DFT results

crystal	space group	functional	result
Cs3SnF5	Cm	HSE06 hybrid DFT	calculated smallest direct gap 5.22 eV
orthorhombic I3 Mg1 Rb1	Pnma	HSE06 hybrid DFT	calculated smallest direct gap 4.25 eV
KTiMnH7	C2/m	DFT (PBE)	calculated smallest direct gap 0.28 eV
orthorhombic Ac2 Cs1 Cu1 Se4	Cmcm	r2SCAN+rVV10	calculated smallest direct gap 1.36 eV
Ca2Mg3CdAs4	P3m1	HSE06 hybrid DFT	calculated smallest direct gap 1.82 eV
orthorhombic Fe1 Mn2 O4 Zn1	Cmmm	r2SCAN+U	calculated smallest direct gap 1.64 eV
triclinic Al2 Te6 Zn3	P1	HSEsol	calculated smallest direct gap 2.25 eV; crystal density 5.25 g/cm³; formation energy with respect to competing phases 19 meV per atom
SrBeO2	I-42d	HSE06 hybrid DFT	calculated smallest direct gap 6.55 eV
LiCoMnO4	Imma	r2SCAN+U	calculated smallest direct gap 2.31 eV
AuThNTe	P4/nmm	HSE06 hybrid DFT	calculated smallest direct gap 1.27 eV
monoclinic Bi1 I6 Li2 Y1	P2₁/m	HSE06 hybrid DFT	calculated smallest direct gap 1.66 eV
tetragonal Be4 Cs1 P3	P4/mmm	HSE06 hybrid DFT	calculated smallest direct gap 1.55 eV
orthorhombic Lu2 S2 Se1	Immm	HSEsol	calculated smallest direct gap 3.10 eV; crystal density 6.49 g/cm³; formation energy with respect to competing phases 2 meV per atom
NaLi5B2N4	Cmmm	r2SCAN meta-GGA	calculated smallest direct gap 4.35 eV
monoclinic Al1 B1 O5 Ti1	P2₁	HSE06 hybrid DFT	calculated smallest direct gap 4.59 eV
orthorhombic Bi3 Cl4 Gd1 O4	Pmm2	r2SCAN+rVV10	calculated smallest direct gap 3.20 eV